Computed values

- β-germanium nitride [P6_3/m, no. 176], Rh-for-Ge substitution, 1 in every 18 substituted: DFT (PBEsol) total magnetic moment per cell 1 μ_B
- VTiO3 [R-3, no. 148], Co-for-Ti substitution, 1 in every 8 substituted: r2SCAN meta-GGA total magnetic moment per cell 3 μ_B, largest local spin magnetic moment μ_spin 2.236 μ_B
- Fr2AsP2 [Fmmm], neutral Fr vacancy (8-fold site), 30-atom cell: r2SCAN+rVV10 total magnetic moment per cell 0.976 μ_B, largest local spin magnetic moment μ_spin 0.054 μ_B
- calcium orthovanadate [C2/m, no. 12], Ti-for-vanadium substitution, 1 in every 8 substituted: PBEsol+U total magnetic moment per cell 1.002 μ_B, largest local spin magnetic moment μ_spin 0.527 μ_B
- VAlSrO5 [C2/c, no. 15], neutral vanadium on the Sr site, 32-atom supercell: r2SCAN meta-GGA total magnetic moment per cell 3 μ_B
- nickel germanate [Fd-3m, no. 227], Sc-for-Ni substitution, 1 in every 8 substituted: DFT (PBEsol) total magnetic moment per cell 13 μ_B, largest local spin magnetic moment μ_spin 1.542 μ_B
- PdSc2 [Fd-3m, no. 227], Ag-for-Pd substitution, 1 in every 8 substituted: HSE06 hybrid DFT (remark: doubtful) total magnetic moment per cell 0.493 μ_B, largest local spin magnetic moment μ_spin 0.026 μ_B
- antifluorite rubidium oxide, neutral H interstitial, 24-atom supercell: DFT (PBEsol) (remark: doubtful) total magnetic moment per cell 0.111 μ_B, largest local spin magnetic moment μ_spin 0.004 μ_B
- wolframite-type ScTaO4 [P2/c], Ag substituting for Sc, 1 in 4: optB86b-vdW total magnetic moment per cell 1.991 μ_B, largest local spin magnetic moment μ_spin 0.727 μ_B
- Ca3MgO4 [Pmmm], Au substituting for Mg, 1 in 4: DFT-LDA total magnetic moment per cell 0.998 μ_B, largest local spin magnetic moment μ_spin 0.420 μ_B
- Ti2Cl3I3 [Amm2], Pb substituting for Ti, 1 in 8: r2SCAN+rVV10 (remark: doubtful: the cells may differ in a second way, such as a distortion that only some of them made, so their differences needn't come from the stated change) total magnetic moment per cell 6 μ_B, largest local spin magnetic moment μ_spin 1.013 μ_B
- Zr2HfS4Se2 [P3m1, no. 156], La-for-Hf substitution, 1 in every 4 substituted: rVV10 (remark: doubtful) total magnetic moment per cell 0.267 μ_B, largest local spin magnetic moment μ_spin 0.021 μ_B
- AlFe2Mn [I4/mmm, no. 139], Ir-for-Fe substitution, 1 in every 16 substituted: BEEF-vdW (remark: doubtful) total magnetic moment per cell 0.001 μ_B, largest local spin magnetic moment μ_spin 2.298 μ_B
- GeAl2O4 [Ama2, no. 40], neutral Al on the Ge site, 42-atom supercell: Hartree-Fock total magnetic moment per cell 1 μ_B, largest local spin magnetic moment μ_spin 0.125 μ_B
- Ga2Se2Te [I4_1md, no. 109], Cr-for-Ga substitution, 1 in every 16 substituted: DFT (PBEsol) total magnetic moment per cell 3 μ_B, largest local spin magnetic moment μ_spin 2.792 μ_B
- NiScF5 [C2/c, no. 15], neutral Ni on the Sc site, 28-atom supercell: DFT (PBEsol) (remark: not the ground state) total magnetic moment per cell 11 μ_B, largest local spin magnetic moment μ_spin 1.802 μ_B